{"formula": "solid Fe2(C3H6Se2)(CO)6 (C3H6Se2 has SMILES [Se-]CCC[Se-])", "case": "molecular crystal, space group P21, 2 formula units per primitive cell, an ordered model of a disordered crystal", "xc": "rev-vdW-DF2", "remark": "this method missed its lab check on differences between like compounds", "zero-point energy contribution to the sublimation enthalpy [kJ mol⁻¹]": -2.9}
{"formula": "Cu 6-atom cluster on dimerized Si(100)-(2×1) carrying a single Cl on every dimer atom", "case": "lowest total energy among the structures sampled, no cluster-surface reaction", "xc": "r2SCAN+rVV10", "remark": "this method missed its lab check; an atom lies within the surface; a larger cell may hold a lower, longer shape; rests on an intact structure that is metastable against reacting with the surface", "ΔE of fission into supported clusters of size 3 and 3 [eV]": 0.81}
{"formula": "6-atom Al nanocluster on a bare rutile TiO₂(110) support", "case": "most stable flat-lying geometry", "xc": "r2SCAN+rVV10", "remark": "depends on the slab's thickness; the flat form isn't level", "shortest Al-Al distance in the cluster [angstrom]": 2.56, "shortest adsorbate–O(surface) distance [angstrom]": 1.79, "net Hirshfeld spin moment of the cluster [μ_B]": 0.4, "E_adh (vs. isolated cluster at its as-adsorbed geometry, positive if bound) [eV]": 11.49}
{"formula": "w-AlN", "case": "Ge–Si defect pair (Ge(Al)–Si(Al)), charge -2, Cs symmetry, local vibrational mode: the only one, mainly a stretch of N-Si", "xc": "r²SCAN", "harm. freq. [cm^-1]": 1058, "harmonic frequency calculated in the 72-atom host supercell with one k-point [cm^-1]": 1031, "ω_harm (defect ²⁸Si → ³⁰Si) [cm^-1]": 1051, "harmonic vibrational frequency with one ¹⁴N atom 1.65 Å from the defect's Si replaced by ¹⁵N [cm^-1]": 1033}
{"formula": "the reaction HCOOH* → HCOO* + H* on Ru(10-15) precovered with 1.8 acac per nm²", "case": "1.69 nm² cell, acac: acetylacetonate", "xc": "r2SCAN+rVV10//rev-vdW-DF2", "remark": "the same calculation in rev-vdW-DF2 missed its lab check on clean surfaces' barriers; the barrier may be far too high, as the path may not begin at the reactant's lowest pose", "barrier height from the adsorbed reactant to the transition state [eV]": 0.52, "transition-state energy relative to the separately adsorbed products [eV]": 1.73}
{"formula": "hydroxylated monoclinic ZrO2(-111), with 4.5 bridging OH per nm²", "case": "surface Zr atom (bonded to 6 O, and to Cl of the adsorbate; 1.6 Å below the adsorbate-free surface's top heavy atom) beside the adsorbed product of the step O-H* + SiH2Cl2 → O-SiH2Cl* + HCl, coverage 0.75 per nm²", "xc": "r2SCAN ΔSCF on r2SCAN+rVV10 geometries", "remark": "its lab check passed, but had no case like this; its calibration, in a metal, may not carry over; the product may have lower forms; less sure for a transition metal in a compound", "EB(Zr 3d5/2) (adsorbate-free surface E_vac = 0, calibrated to one experimental line) [eV]": 186.11}
{"formula": "the reactant complex of the gas-phase protolysis NbF5 + PH3 → Nb(PH2)F4 + HF", "case": "singlet", "xc": "ωB97M-V//ωB97X-D3(BJ)", "remark": "not checked against measurements", "enthalpy minus the summed enthalpies of the isolated reactants, all at 298 K [kJ mol⁻¹]": -46.1}
{"formula": "alpha-GaN", "case": "Sc–N defect pair (Sc(Ga)–Nᵢ), N↑ − N↓ equivalent to 1 μB at q = +2 and 2 μB at q = +1", "xc": "HISS", "remark": "such values missed their lab check", "relaxation energy in charge state +2, from the equilibrium geometry of charge state +1 [eV]": 1.24, "electron–phonon coupling strength (Huang–Rhys factor) in charge state +2, from the geometry of charge state +1": 26, "ħω_eff, charge state q = +2, along the +2/+1 configuration coordinate [meV]": 44, "relaxation energy in charge state +1, from the equilibrium geometry of charge state +2 [eV]": 1.76, "electron–phonon coupling strength (Huang–Rhys factor) in charge state +1, from the geometry of charge state +2": 27, "ħω_eff, charge state q = +1, along the +2/+1 configuration coordinate [meV]": 64}
{"formula": "interstitial H near the interfaces of HfO₂ on an interfacial SiO₂ layer on Si(110)", "case": "1.2 Å into the Si from interface 1, the upper (110) face of Si against SiO2, bonded to 1 O at charge +1, bonded to 1 Si at charge -1", "xc": "HISS", "remark": "one site in one model; a metastable level in HSE06; its depth differs with its charge; the same calculation in HSE06 missed its lab check", "E(+1/0) − EV, with EV of Si [eV]": 1.06, "E(0/-1) − EV, with EV of Si [eV]": 1.14}
{"formula": "single Au adatom on diamond(111) with one H on each top C atom", "xc": "rev-vdW-DF2", "remark": "the same calculation in r2SCAN+rVV10 missed its lab check on metal adatoms", "ΔE_ads from the free atom (negative = exothermic) [eV]": -0.593}
{"formula": "In-Ga-Zn oxide (amorphous, 1:4:1 metal atomic ratio)", "case": "O atom (bonded to 2 In and 2 Ga; 2.69 Å from the defect) at an O vacancy (charge 0; the missing O was bonded to 2 Ga and 1 Zn; nearest metals Ga at 1.6 Å, Zn at 1.7 Å, Ga at 2.2 Å, Ga at 2.6 Å and In at 3.3 Å)", "xc": "r²SCAN", "remark": "such values missed their lab check; a learned potential made the glass", "C_Q(¹⁷O) [MHz]": 2.60, "asymmetry ηQ of the quadrupole coupling tensor": 0.78}
{"formula": "buckled-dimer Si₀.₅Ge₀.₅(100)p(2×2) surface without adsorbates", "case": "Cl atom (bonded to Si of the surface) of reacted BCl3 (split into BCl2 (on Ge) and Cl (on Si)), surface coverage 0.82 nm⁻²", "xc": "HSE06 ΔSCF on r2SCAN+rVV10 geometries", "remark": "its lab check passed, but had no case like this; one random arrangement of the alloy; other products may be lower", "EB(Cl 2p3/2) (adsorbate-free surface E_vac = 0, calibrated to one experimental line) [eV]": 203.81}
{"formula": "monoclinic HfO₂", "sg": "P2₁/c", "case": "C–Ca defect pair (C(O)–Ca(Hf)), charge 0, spin 1, on the O site with 3 Hf at a mean 2.08 Å, about C1 symmetry, nucleus: O with 3 Hf at 2.02 to 2.10 Å, 2.67 Å from the atom with the most spin", "xc": "HSE06", "¹⁷O Fermi contact term [MHz]": -11.1, "electron–nuclear dipolar coupling constant T for ¹⁷O (A∥ = A_iso + 2T) [MHz]": -3.98, "spin density integrated over the atom's Voronoi cell [electrons]": 0.052, "site-projected net spin of s character (PAW sphere) [electrons]": 0.003, "site-projected net spin of p character (PAW sphere) [electrons]": 0.036}
{"formula": "SiH₃N(C(CH₃)(NCH₃))(CH₃) on Co/Si-terminated CoSi₂(110)", "xc": "r2SCAN+rVV10//rev-vdW-DF2", "remark": "the same calculation in rev-vdW-DF2 missed its lab check; some starts fell apart, so it may be short-lived", "adsorption energy (negative values indicate binding) [eV]": -1.23, "formation energy w.r.t. CH₄(g) + NH₃(g) + SiH₄(g) + H₂(g) [eV]": 3.64}
{"formula": "ZrB₂", "sg": "P6/mmm", "case": "vacancy-mediated Sc diffusion, substituting for Zr, as a complex with a vacant Zr site", "xc": "r²SCAN", "remark": "not checked against measurements; activation energies built on it missed their lab check", "migration energy in the (001) plane [eV]": 5.89, "upper bound on the 3D migration barrier [eV]": 8.37, "highest saddle-point energy for solute jumps, relative to the most stable solute–vacancy pair [eV]": 4.83}
{"formula": "polar Pca2_1 ZrO₂(001) slab between the Ti faces of two TiN(111) electrodes shorted together", "case": "8 cation planes thick, rock-salt TiN strained to fit the film, abrupt single-domain model, polarization counted from cubic fluorite, with 1/2 O removed and 1/2 F added for each outermost cation at its top interface, polarized away from the top interface", "xc": "LDA on r2SCAN+rVV10 geometries", "remark": "the same calculation in HSE06 missed its lab check; a band edge is near the Fermi level in r2SCAN+rVV10, so carriers may spill into the film; electrons in the film probably pin an interface's barrier", "electron injection barrier at the electrode from which the polarization points away [eV]": 0.61, "EC − EF at the interface that the polarisation points towards [eV]": 0.25, "EF − EV at the interface that the polarisation points away from [eV]": 3.22, "EF − EV at the interface that the polarisation points towards [eV]": 3.58}
{"formula": "HfO₂/Si(001) stack", "case": "Si atom (bonded to 1 O at 1.66 Å, 1 N at 1.73 Å and 2 Si at 2.33 to 2.37 Å; bonded to the added N; 0.6 Å into the Si from the interface) at a Si dangling bond (backed by two Si and one O) with added NH2 (charge 0; 0.4 Å into the amorphous HfO2 from the interface) in a stack", "xc": "r2SCAN ΔSCF on HSE06 geometries", "remark": "atoms' shifts narrowly missed their lab check; one small model of the interface; the frozen core made Si's shifts 12% too large in test molecules", "binding-energy shift of the Si 2p photoemission line from its mean position in the defect-free Si interior [eV]": 1.43}
{"formula": "Ga_As defect near the Al₂O₃-on-In₀.₅Ga₀.₅As(110) interface", "case": "0.7 Å into the In0.5Ga0.5As from interface 1, the upper (110) face of In0.5Ga0.5As against Al2O3, at a site bonded to 1 Al + 2 Ga + 1 In", "xc": "HSE06", "remark": "one site in one model", "total spin magnetisation in charge state +2 [μ_B]": 0.00, "d(Ga–O), shortest bond of the Ga atom, q = +2 [angstrom]": 1.886, "IAO atomic charge of Ga for the defect in charge state +2 [e]": 0.34}
{"formula": "oxygen vacancy near the a-HfO₂/a-SiO₂ interface", "case": "1.3 Å into the amorphous HfO2 from interface 2, total charge 0, reaction: the O vacancy + H2 → 2 H on its cations", "xc": "RPBE", "remark": "one path at one site in one model; not checked against measurements", "initial-state energy relative to the isolated neutral site and gas-phase H₂ [eV]": 1.73, "apparent reaction barrier measured from the isolated neutral site and gaseous H₂ [eV]": 1.87, "final-state energy, EFS, with the bare neutral site and H₂ in the gas phase as the energy zero [eV]": -0.15}
{"formula": "non-crystalline In-Ga oxide of metal composition In:Ga = 1:5", "case": "O atom (neighbours Ga at 1.95 Å (which has 4 O), Ga at 1.98 Å (5 O), Ga at 2.01 Å (5 O), Ga at 2.27 Å (5 O); 3.87 Å from the defect) at an O vacancy (charge +2; the missing O was bonded to 1 In and 2 Ga; nearest metals Ga at 2.4 Å, Ga at 2.6 Å, In at 2.6 Å, In at 3.0 Å and Ga at 3.1 Å)", "xc": "r2SCAN with half a core hole", "remark": "such values missed their lab check; a learned potential made the glass; includes a lasting rearrangement of the glass", "change in oxygen K-edge X-ray absorption onset energy from that of the same atom without the defect [eV]": 0.41, "centre-of-gravity shift of the O K-edge absorption spectrum with respect to the same atom in the defect-free cell [eV]": -0.60}
{"formula": "Ge", "sg": "Fd3̄m", "case": "ordered alloy with In on 1 of 16 Ge sites, neutral Ge₁₅In supercell, space group F4̄3m, uniaxial tension along [111], all other stress components relaxed", "xc": "HSE06 on r2SCAN geometries", "remark": "not checked against measurements; a rough estimate, from a coarse k-mesh; earlier instabilities weren't tested", "theoretical tensile strength (estimated at the strain of the r2SCAN stress peak) [GPa]": 13.3}
{"formula": "β-Ga₂O₃ (C2/m) with 4.17% Re occupancy of the Ga sublattice (N_Re = 1.6×10²¹ cm⁻³)", "case": "uncharged dopants in a regular array, each next to 6 oxygen atoms, r2SCAN lattice as before doping, mirror-only site symmetry, SOC ignored", "xc": "r²SCAN", "remark": "the same calculation in HSE06 missed its lab check; dopant states pin the Fermi level, so the carrier count is an estimate", "EF relative to the VB edge [eV]": 3.683, "doping-induced increase in optical bandgap [eV]": 0.715}
{"formula": "4H-SiC", "case": "Al–B defect pair (Al(Si)–B(C)), 4H polytype, charge -1, spin 1/2, on the hexagonal site of Si and the quasi-cubic site of C, about Cs symmetry, nucleus: Si with 3 C at 1.89 to 1.90 Å and 1 B at 1.91 Å, 1.91 Å from the atom with the most spin", "xc": "HSE06", "remark": "the isotropic part lacks core polarization", "smallest-magnitude principal value of the ²⁹Si hyperfine tensor [MHz]": 19.7, "²⁹Si principal hyperfine coupling constant (intermediate in magnitude) [MHz]": 21.9, "largest-magnitude principal value of the ²⁹Si hyperfine tensor [MHz]": 24.2}
{"formula": "ZB GaAs", "case": "Te–vacancy defect pair (Te(As)–V(As)), N↑ − N↓ equivalent to 1 μB at q = +1 and 0 μB at q = 0", "xc": "HSE06", "remark": "one charge is never the lowest (negative U); such energies were too low in their lab check", "Eem for electron capture at q = +1 (vertical, if radiative) [eV]": 0.50, "vertical photoionization energy for hole emission from charge state +1 [eV]": 0.85}
{"formula": "corundum (Al₂O₃)", "case": "Cd dopant on an Al site (Cd(Al)), charge 0, spin 1/2, about C1 symmetry, nucleus: O with 3 Al at 1.81 to 1.93 Å and 1 Cd at 2.06 Å, 2.99 Å from the atom with the most spin", "xc": "HSE06", "¹⁷O A-tensor eigenvalue of smallest magnitude [MHz]": 5.71, "intermediate-magnitude principal value of the ¹⁷O hyperfine tensor [MHz]": 5.75, "¹⁷O A-tensor eigenvalue of largest magnitude [MHz]": -23.0, "A_iso^core(¹⁷O) [MHz]": 7.75}
{"formula": "In-Ga-Zn oxide (amorphous, 3:2:1 metal atomic ratio)", "case": "O atom (neighbours Ga at 1.93 Å (which has 4 O), In at 2.17 Å (5 O), In at 2.19 Å (5 O), In at 2.20 Å (5 O); 3.79 Å from the defect) at an O vacancy holding one H (charge +1; as H on metal; the missing O was bonded to 3 In; nearest metals In at 2.0 Å, In at 2.5 Å, In at 3.2 Å, In at 3.3 Å and Ga at 3.5 Å)", "xc": "HSE06 ΔSCF on r2SCAN geometries", "remark": "not checked against measurements; a learned potential made the glass; without the cell's charged background, about 0.2 eV higher per unit of positive charge", "core-electron binding energy shift ΔCEBE of O 1s from the O mean in the defect-free film [eV]": 0.66}
{"formula": "dehydrated amorphous SiO₂ with strained, exposed Si sites and 1.4 free OH/nm²", "case": "surface Si atom (bonded to 4 O, and to N of the adsorbate; 1.4 Å below the adsorbate-free surface's top heavy atom) beside intact adsorbed Sn(NMe2)4, surface coverage 0.69 nm⁻²", "xc": "PBEsol ΔSCF on r2SCAN+rVV10 geometries", "remark": "its lab check passed, but had no case like this; one small patch, and a learned potential made the glass; the surface is metastable, as it has a lower form", "EB(Si 2p3/2) (adsorbate-free surface E_vac = 0, calibrated to one experimental line) [eV]": 108.76, "binding energy offset of the silicon 2p3/2 photoemission peak from the substrate's own peak [eV]": 0.19}
{"formula": "MgO", "sg": "Fm3̄m", "case": "N–Ti defect pair (N(O)–Ti(Mg)), charge +2, spin 1/2, about C2v symmetry, nucleus: Ti with 5 O at 1.98 to 2.01 Å and 1 N at 2.00 Å, part of the defect, 2.0 Å from the atom with the most spin", "xc": "HSE06", "remark": "not checked against measurements", "quadrupole coupling constant eQV_zz/h for titanium-47 [MHz]": -12.5, "asymmetry of the EFG tensor": 0.31}
{"formula": "(100) face of ZnCl₂ in the δ phase", "case": "reaction Zn(py)2* + 2 Cl* → Zn vacancy + ZnCl2(py)2(g) (py = pyridine) at a top Zn atom (originally bonded to 4 Cl), cell area 1.82 nm²", "xc": "rev-vdW-DF2//r2SCAN+rVV10", "remark": "not checked against measurements", "etch product desorption energy [eV]": 1.90}
{"formula": "abstraction WCl₅(g) + GeH₃(g) → WCl₄(g) + GeH₃Cl(g)", "xc": "ωB97X-D3(BJ)", "R_W–Cl (reacting bond in reactant 1) [angstrom]": 2.30, "Mayer bond order of the reacting W-Cl bond in the first reactant": 1.10, "W partial charge in the first reactant (Hirshfeld scheme) [e]": 0.51}
{"formula": "Si-O bond breaking by H₃PO₄(aq) in SiO₂ modeled as a Si(OH)₂F-OSiH₃ cluster", "case": "cluster-continuum, 1 added explicit waters, etchant at 1 M, addition–elimination via an adduct", "xc": "ωB97M-V/C-PCM//B3LYP-D4", "remark": "this method missed its lab check; in ωB97M-V/SMD it lies below a neighboring minimum, so is no barrier from that side", "ΔG(TS3, Si–O cleavage) vs. separated reactants at 25 °C [kJ mol⁻¹]": 49.3}
{"formula": "Ti_i in amorphous SiO₂", "case": "+2 charge state, Fermi level at the middle of the gap, averaged over supercells using the most stable site in each", "xc": "DD-PBE0 on r2SCAN geometries", "remark": "not checked against measurements; a learned potential made the glass", "solution energy relative to a free Ti atom [eV]": -4.31}